First-principles data

r2SCAN+rVV10 run on La substituting for Ga at the 180° domain wall on (10-10) in wurtzite GaN, zigzag inversion domain boundary (IDB*), charge state q = 0, one defect per 99 Å² of wall (remark: not checked against measurements) finished: defect binding energy at the domain wall, where positive values favor binding = 0.147 eV, energy difference between the two domains (absolute value) = 0.000 eV
HSE06 on r2SCAN+rVV10 geometries run on Pca2₁ ZrO2 with Sc on 12.5% and Ta on 12.5% of the cation sites, mechanically free, single SQS configuration Zr24Sc4Ta4O64, uniform polarization flip, spacer layers turn polar and polar layers turn into spacers (remark: another path to the same state is lower) finished: computed band gap E_g (at the transition state) = 5.67 eV
ωB97M-V//r2SCAN+rVV10 with a CCSD(T) cluster correction run on H-precovered 4H-SiC(000-1) surface with bilayer steps, bare only where the reaction needs open sites, reaction H(g) + Cl* → HCl(g) (abstraction by a radical) at a surface Si atom at a step's edge, H on an adjacent Si, 2.62 nm² surface cell (remark: not checked against measurements) finished: adsorption energy before reaction (negative if bound) = 0.00 eV, reaction energy after desorption of the gaseous product, relative to the separated reactants = 0.35 eV, energy of the adsorbed products relative to the separated reactants, before desorption = 0.17 eV, E_des of the gaseous product = 0.18 eV
RPBE//rev-vdW-DF2 run on atomic nitrogen overlayer on ZrSi2(021) (Si termination, c < a < b), surface cell area 0.92 nm² (remark: not checked against measurements; the surface itself rearranges; at best metastable in rev-vdW-DF2; lies above a mixture of thinner and denser layers in rev-vdW-DF2) finished: E_f per adsorbate at 15.3 nm⁻² (average, referenced to N2(g)) = -0.49 eV
transition-state theory on r2SCAN+rVV10 run on a single Ir adatom on Cu(110) (remark: this method missed its lab check on barriers; the adatom is metastable, as it's lower once it enters or rearranges the surface; the prefactor is assumed, and may be tenfold off) finished: adatom-surface atom exchange rate per path at 25 °C = 6.7e+07 s⁻¹, adatom-surface atom exchange rate per path at 100 °C = 5.4e+08 s⁻¹, adatom-surface atom exchange rate per path at 250 °C = 5.8e+09 s⁻¹, adatom-surface atom exchange rate per path at 400 °C = 2.1e+10 s⁻¹
PBEsol run on Ni2Al3 [P-3m1], randomly placed Ni atoms on Al sites, 3.0 per 100 lattice sites, or 5% of the Al sites finished: g(E_F), electronic density of states per atom at the Fermi level = 0.36 states/(eV atom)
RPBE + transition-state theory with r2SCAN vibrations run on silicon vacancy at the silicon/tantalum-terminated (11-20) face of TaSi2 in the C40 structure, most stable termination, unreconstructed (remark: the same calculation in r2SCAN missed its lab check on pure metals' adatoms; its lowest form is Si vacancy plus Si on Ta's site plus Ta on Si's site; this ideal face wouldn't be stable in equilibrium) finished: log10[D_d (cm²/s)] along [001] at T = 300 °C = -16.5, log10 of the surface mass-transport diffusivity δD (cm³/s) at 100 °C along [001], stoichiometric crystal = -48.3, log10 of the surface mass-transport diffusivity δD (cm³/s) at 300 °C along [001], stoichiometric crystal = -34.3, log10 of the surface mass-transport diffusivity δD (cm³/s) at 400 °C along [001], stoichiometric crystal = -30.4
r2SCAN run on amorphous In-Ga-Zn-O (In:Ga:Zn = 1:3:6), In atom (neighbours O at 2.06, 2.07, 2.13, 2.28 and 2.62 Å; nearest metal Zn at 3.10 Å; 2.89 Å from the defect) at interstitial H (charge +1; as a hydroxyl; nearest metals Zn at 2.4 Å, Zn at 2.5 Å, Zn at 2.7 Å, Ga at 2.9 Å and In at 2.9 Å) (remark: such values missed their lab check, which had only other elements; a learned potential made the glass; the sign means little, as η is near 1) finished: ¹¹⁵In NQCC (C_Q) = -358 MHz, quadrupolar asymmetry = 0.91
transition-state theory on HSE06-D3(BJ)//r2SCAN+rVV10 run on amorphous HfO2 surface bearing 6.7 OH groups per nm², reaction O-[C3H9Si]* + Hf(NMe2)4 → O-Hf(NMe2)3* + [C3H9Si]NMe2 (Hf(NMe2)4 = tetrakis(dimethylamido)hafnium) at a full inhibitor layer of hexamethyldisilazane (bound by SiMe3(NHSiMe3) + H* → SiC3H9* + SiC3H11N; 2.5 per nm²), less one molecule per cell,, surface cell area 1.19 nm², p = 10 Pa (remark: not checked against measurements; from a constrained structure, not a true saddle; one patch of a glass that a learned potential made; other bonds change too; with estimated vibrations) finished: log k (base 10, k in s⁻¹) for the surface reaction from the adsorbed state at 250 °C = -3.4
harmonic transition-state theory on r2SCAN+rVV10//rev-vdW-DF2 run on the reaction CH3C(C)NH2* → CH2C(C)NH2* + H* on Co(0001) (remark: the same calculation in rev-vdW-DF2 missed its lab check on barriers; the program warned about an electronic state) finished: log10 of the forward rate coefficient in s⁻¹ at 200 °C = 3.9, log10 of the forward rate coefficient in s⁻¹ at 300 °C = 5.5, log10 of the forward rate coefficient in s⁻¹ at 400 °C = 6.6, log10 of the reverse rate coefficient in s⁻¹ per surface site at 300 °C, for unit coverages of the reacting species = 3.6
B3LYP-D4/C-PCM run on aqueous B(OH)2-NHSiH3, before any attack on the bond shown by the dash finished: interatomic distance r(B-N) for the bond to the departing group = 1.428 angstrom
PBEsol ΔSCF on r2SCAN+rVV10 geometries run on RuAl(110) (clean surface), C atom (bonded to H, 2 C and Hf) of intact adsorbed HfCp(NMe2)3, surface coverage 1.00 nm⁻² (remark: not checked against measurements; partly dissociated, with a bond stretched by over 18%; at best metastable, as a reacted form is lower) finished: core-level C 1s binding-energy shift (relative to C bonded to H, 2 C and Hf in gaseous HfCp(NMe2)3, after adding the adsorbate-free surface's work function) = -1.46 eV
TASK run on normal C-C bond near the interface between SiO2 and the polar faces of 4H-SiC (model 4), 1.1 Å into the 4H-SiC from interface 1, the Si face, (0001), of 4H-SiC against SiO2, at a site bonded to 1 C + 3 Si (remark: one site in one model; the defect moves or rebonds away from this site; the same calculation in HSE06 missed its lab check) finished: effective correlation energy U_eff at charge state +1 = -2.39 eV, effective correlation energy U_eff at charge state 0 = 5.52 eV
ωB97X-D3(BJ) run on gaseous MoF5(SH)⁻, doublet, anion of: pentafluoro(sulfanyl)molybdenum finished: most positive spin population of an individual fluorine atom from Hirshfeld analysis = 0.07, Hirshfeld spin population on the sulfanyl ligand = 0.01
PBEsol ΔSCF on HSE06 geometries run on layer of (001)-oriented m-HfO2 with an amorphous SiO2 underlayer, O atom (bonded to 1 Si at 1.71 Å and 2 Hf at 2.08 to 2.12 Å; 2.0 Å from the defect's centre; 0.1 Å into the monoclinic HfO2 from the interface) at an O vacancy (charge -1; spin moment 1 μB; 0.2 Å into the monoclinic HfO2 from the interface) in a stack (remark: atoms' shifts narrowly missed their lab check; one small model of the interface; the mean of any spin-split line) finished: O 1s BE shift vs. the same atom without the defect = -0.71 eV
r2SCAN run on amorphous In-Ga-O with In:Ga = 1:1, O atom (neighbours Ga at 1.92 Å (which has 5 O), In at 2.12 Å (5 O), In at 2.21 Å (6 O), In at 2.44 Å (4 O); 2.79 Å from the defect) at an O vacancy (charge +1; the missing O was bonded to 2 In and 1 Ga; nearest metals In at 2.1 Å, In at 2.3 Å, Ga at 3.3 Å, In at 3.4 Å and In at 3.6 Å) (remark: a learned potential made the glass; it may ionize in a larger cell; this form is never the stable one in HSE06) finished: s-orbital spin population in the atom's PAW sphere = 0.015 electrons, p contribution to the atom's net spin in its projector augmented-wave (PAW) sphere = 0.039 electrons
RPBE//rev-vdW-DF2 run on H2(ads) → 2 H(ads) on Mo(110) with 10.7 preadsorbed O atoms per nm², surface cell area 1.12 nm² (remark: the layer has a lower arrangement that the search missed) finished: activation energy from the adsorbed reactant = 0.18 eV, transition-state energy relative to the gas-phase reactant = 0.19 eV, transition-state destabilization relative to the clean surface, both energies referenced to the gas (positive = less stable) = 0.33 eV
r2SCAN+rVV10 run on stack of α-In2Se3-type Ga2Se3 (fourfold side down), α-In2Se3-type Ga2Se3 (fourfold side down) and α-In2Se3-type Ga2Se3 (fourfold side up) (bottom to top) in AbBcA BcCaB CbAaC stacking, stacking sequence read from the bottom up, capital letters denote anions (remark: not checked against measurements) finished: layer-projected weight of the conduction band minimum (CBM) on layer 2 from the bottom = 3 %, layer-projected weight of the conduction band minimum (CBM) on layer 3 from the bottom = 0.00 %
r2SCAN run on wurtzite GaN co-doped with Mg (12.5% of cation sites) and Mo (4.17% of cation sites), σ = 0, monodomain, single SQS configuration, Ga40Mg6Mo2N48 (remark: the same calculation in r2SCAN+rVV10 missed its lab check) finished: 33 component of the piezoelectric strain tensor d = 3.8 pm/V, 31 component of the piezoelectric strain tensor d = -1.7 pm/V, 15 component of the piezoelectric strain tensor d = -2.7 pm/V, effective piezoelectric coefficient d33,f of a clamped film along c = 2.79 pm/V
r2SCAN+rVV10 run on O-deficient, Sc-doped monoclinic Hf0.5Zr0.5O2 (P21/c), 6.25% of cation sites holding Sc and 1.56% of O sites empty for charge neutrality, -1% biaxial strain relative to the polar phase's (111) plane, lowest-energy orientation for this phase, one Hf15Zr15Sc2O63 SQS cell (remark: the monoclinic phase is strongly distorted) finished: average effective coordination number of Sc = 5.8, mean bond length of scandium atoms = 2.123 angstrom, average effective coordination number of Hf = 6.3, mean bond length of hafnium atoms = 2.113 angstrom, average effective coordination number of Zr = 6.3, mean bond length of zirconium atoms = 2.128 angstrom
r2SCAN-D4//ωB97X-D3(BJ) run on reactant adduct of the vapor-phase abstraction step IrCl3 + SiH3 → IrCl2 + SiH3Cl, multiplicity = 4 (remark: not checked against measurements; strong spin-orbit coupling is left out) finished: ΔH_298 with respect to the isolated reactants = -211.2 kJ/mol
r2SCAN run on monoclinic ZrO2 [P21/c], Zn on Zr's site, charge -2 finished: mean QTAIM charge q(Zr) of 3 atoms 3.4 Å from the centre of the defect = 2.65 e, mean QTAIM charge q(Zr) of 2 atoms 3.5 Å from the centre of the defect = 2.67 e, Bader atomic charge at a single Zr site (distance to defect centre: 3.6 Å) = 2.65 e, Bader atomic charge at a single O site (distance to defect centre: 3.6 Å) = -1.30 e, Bader atomic charge at a single Zr site (distance to defect centre: 3.8 Å) = 2.64 e
r2SCAN ΔSCF on r2SCAN+rVV10 geometries run on α-cristobalite SiO2 (101) with silanol number α_OH = 4.9 nm⁻² (single silanols), C atom (in C8H26N4Zr; bonded to 3 H and N; one of 8 alike) of reacted Zr(NMe2)4 (turned into C8H26N4Zr (with H2 from the slab, on O)), surface coverage 0.61 nm⁻² (remark: its lab check passed, but had no case like this; other products may be lower) finished: C 1s binding energy (referenced to the vacuum level of the adsorbate-free surface, calibrated to one measured line) = 291.35 eV
HSE06 on r2SCAN geometries run on a-InGaZnO4 at a low density of 5.53 g/cm³, O atom (bonded to 2 In and 1 Zn; 3.50 Å from the defect) at an O vacancy (charge 0; the missing O was bonded to 2 In and 1 Ga; nearest metals Ga at 1.2 Å, In at 1.8 Å, In at 2.6 Å, Ga at 3.3 Å and Zn at 3.6 Å) (remark: such values missed their lab check; a learned potential made the glass) finished: ¹⁷O quadrupolar coupling constant C_Q = 4.28 MHz